Computed values

Ga6Se5S in P3m1, V(Se)⁰ (site 2 of 5), calculated in a cell of 36 atoms; r2SCAN+D3(BJ); mean outward relaxation of the nearest neighbours around the defect: -0.336 Å; maximum atomic displacement in the host lattice: 0.339 Å
AsNbO4 in P2_1, V(O)⁰ (site 2 of 4), calculated in a cell of 24 atoms; HSE; mean outward relaxation of the nearest neighbours around the defect: -0.243 Å; maximum atomic displacement in the host lattice: 0.625 Å
Mg2Rh5NiB2 in P4/mbm, V(Ni)⁰, calculated in a cell of 40 atoms; r²SCAN; mean outward relaxation of the nearest neighbours around the defect: -0.053 Å; maximum atomic displacement in the host lattice: 0.116 Å
VCuZn6 in P4/mmm, Zn(V)⁰, calculated in a cell of 32 atoms; r²SCAN (remark: doubtful); mean outward relaxation of the nearest neighbours around the defect: 0.009 Å; maximum atomic displacement in the host lattice: 0.119 Å
TaWMo2N4 in C2, neutral Mo vacancy (site 1 of 2), 24-atom cell; r²SCAN; mean outward relaxation of the nearest neighbours around the defect: 0.057 Å; maximum atomic displacement in the host lattice: 0.081 Å
SrMg2Zn2 in I4/mmm, V(Zn)⁰, calculated in a cell of 25 atoms; r²SCAN; mean outward relaxation of the nearest neighbours around the defect: 0.058 Å; maximum atomic displacement in the host lattice: 0.148 Å
Ti4Pt3NiGe4 in R3m, V(Ti)⁰ (site 3 of 4), calculated in a cell of 36 atoms; r²SCAN; mean outward relaxation of the nearest neighbours around the defect: -0.035 Å; maximum atomic displacement in the host lattice: 0.071 Å
ZrPdIn2 in P4/mmm, neutral Zr-on-Pd antisite, 32-atom cell; r²SCAN; mean outward relaxation of the nearest neighbours around the defect: 0.117 Å; maximum atomic displacement in the host lattice: 0.118 Å
RbTbS2 in R-3m, V(Tb)⁰, calculated in a cell of 28 atoms; GGA-PBEsol; mean outward relaxation of the nearest neighbours around the defect: 0.276 Å; maximum atomic displacement in the host lattice: 0.303 Å
Ti2MnFePt2Al2 in P-4m2, Ti(Fe)⁰, calculated in a cell of 32 atoms; GGA-PBEsol (remark: doubtful); mean outward relaxation of the nearest neighbours around the defect: 0.076 Å; maximum atomic displacement in the host lattice: 0.086 Å
La2IrNi4Sb3 in P-4m2, Ni(Sb)⁰ (4-fold site), calculated in a cell of 30 atoms; r²SCAN; mean outward relaxation of the nearest neighbours around the defect: 0.005 Å; maximum atomic displacement in the host lattice: 0.392 Å
Sr8Rh5 in Pm-3m, V(Sr)⁰, calculated in a cell of 26 atoms; r²SCAN; mean outward relaxation of the nearest neighbours around the defect: 0.226 Å; maximum atomic displacement in the host lattice: 0.593 Å
Ba4Cu3O6Se in Im-3m, V(Cu)⁰, calculated in a cell of 28 atoms; r²SCAN; mean outward relaxation of the nearest neighbours around the defect: 0.166 Å; maximum atomic displacement in the host lattice: 0.166 Å
Pt8Ag in I4/mmm, V(Pt)⁰ (next to 10 Pt), calculated in a cell of 27 atoms; r²SCAN; mean outward relaxation of the nearest neighbours around the defect: -0.089 Å; maximum atomic displacement in the host lattice: 0.394 Å
Au3Ag7In2 in P3m1, Au(Ag)⁰ (site 3 of 7), calculated in a cell of 48 atoms; r²SCAN; mean outward relaxation of the nearest neighbours around the defect: 0.000 Å; maximum atomic displacement in the host lattice: 0.013 Å
Mg2Cd2SeTe3 in C2, V(Te)⁰ (site 1 of 3), calculated in a cell of 32 atoms; r²SCAN; mean outward relaxation of the nearest neighbours around the defect: -0.234 Å; maximum atomic displacement in the host lattice: 0.989 Å
V3S5 in P1, v(S)⁰ (site 1 of 10), calculated in a cell of 32 atoms; r²SCAN (remark: doubtful); mean outward relaxation of the nearest neighbours around the defect: 0.173 Å; maximum atomic displacement in the host lattice: 0.258 Å
Ti2WTa2C5 in R-3m, V(Ti)⁰, calculated in a cell of 40 atoms; r²SCAN; mean outward relaxation of the nearest neighbours around the defect: 0.042 Å; maximum atomic displacement in the host lattice: 0.120 Å
PbCd7S8 in Amm2, neutral Cd vacancy (site 2 of 4), 32-atom cell; r²SCAN; mean outward relaxation of the nearest neighbours around the defect: -0.076 Å; maximum atomic displacement in the host lattice: 0.203 Å
MgZn3SeTe3 in Cm, V(Te)⁰ (next to 4 Zn), calculated in a cell of 32 atoms; GGA-PBEsol; mean outward relaxation of the nearest neighbours around the defect: -0.263 Å; maximum atomic displacement in the host lattice: 0.916 Å
Zr2PdAu in P4/mmm, V(Au)⁰, calculated in a cell of 32 atoms; r²SCAN; mean outward relaxation of the nearest neighbours around the defect: -0.018 Å; maximum atomic displacement in the host lattice: 0.114 Å
Ti10VSb5 in C2, v(Sb)⁰ (next to 8 Ti and 2 V), calculated in a cell of 32 atoms; r²SCAN; mean outward relaxation of the nearest neighbours around the defect: -0.246 Å; maximum atomic displacement in the host lattice: 1.065 Å
InAl3P3As in Cm, V(As)⁰, calculated in a cell of 48 atoms; r²SCAN; mean outward relaxation of the nearest neighbours around the defect: -0.203 Å; maximum atomic displacement in the host lattice: 0.302 Å
InGa6AlP8 in P1, neutral Al-on-Ga antisite (site 5 of 6), 32-atom cell; r²SCAN; mean outward relaxation of the nearest neighbours around the defect: 0.008 Å; maximum atomic displacement in the host lattice: 0.016 Å
ZnVF5 in C2/c, v(F)⁰ (site 2 of 3), calculated in a cell of 28 atoms; r²SCAN; mean outward relaxation of the nearest neighbours around the defect: 0.250 Å; maximum atomic displacement in the host lattice: 0.543 Å
TaMo2SnS8 in P-6m2, V(S)⁰ (site 4 of 4), calculated in a cell of 36 atoms; r2SCAN+rVV10; mean outward relaxation of the nearest neighbours around the defect: 0.214 Å; maximum atomic displacement in the host lattice: 0.565 Å
K2RuF6 in P-3m1, neutral K vacancy, 27-atom cell; r²SCAN; mean outward relaxation of the nearest neighbours around the defect: 0.054 Å; maximum atomic displacement in the host lattice: 0.115 Å
CaAu3Al7 in R-3c, V(Al)⁰ (9-fold site), calculated in a cell of 44 atoms; r²SCAN; mean outward relaxation of the nearest neighbours around the defect: -0.017 Å; maximum atomic displacement in the host lattice: 0.079 Å
NiAuCu2Zn4 in R-3m, neutral Au vacancy, 32-atom cell; r²SCAN (remark: doubtful: a label or description may not fit the structure that was computed); mean outward relaxation of the nearest neighbours around the defect: -0.084 Å
AgGaSe2O8 in C2/m, Ag(Ga)⁰, calculated in a cell of 48 atoms; r²SCAN; mean outward relaxation of the nearest neighbours around the defect: 0.215 Å; maximum atomic displacement in the host lattice: 0.287 Å
Mn3Co4Pt in P4mm, neutral Co vacancy (next to 4 Co and 8 Mn), 32-atom cell; GGA-PBEsol (remark: doubtful); mean outward relaxation of the nearest neighbours around the defect: -0.022 Å; maximum atomic displacement in the host lattice: 0.040 Å
WPt6Au in P4/mmm, V(Pt)⁰ (next to 4 Au and 8 Pt), calculated in a cell of 32 atoms; r²SCAN; mean outward relaxation of the nearest neighbours around the defect: -0.040 Å; maximum atomic displacement in the host lattice: 0.140 Å